Calculated properties

| Crystal | Space group | Method | Shear modulus (VRH average) [GPa] | VRH-averaged elastic modulus E [GPa] | Mixing enthalpy with respect to Fm-3m Ba2AuSb and Fm-3m Ba2AuAs [meV/atom] | Poisson's ratio (Voigt–Reuss–Hill average) | Polycrystalline longitudinal sound velocity [km s⁻¹] | Polycrystalline transverse sound velocity [km s⁻¹] |
|---|---|---|---|---|---|---|---|---|
| As1 Au3 Ba6 Sb2 | Immm | DFT (r2SCAN) | 19.70 | 49.90 | 0.678 | 0.266 | 2.962 | 1.672 |